DFT results

Calculations on Rh4SrP3 (space group P4/mmm) with r2SCAN+SOC yield a formation energy from the elements of -0.99 eV/atom.